Simulation summary

Nb2N in P-31m, C trapped at a vacancy of Nb, C next to 5 Nb and 2 N | r²SCAN | shortest C-Nb distance: 2.13 Å | shortest C-N distance: 2.65 Å | distance of C from the nearest ideal Nb site (a vacated one): 2.11 Å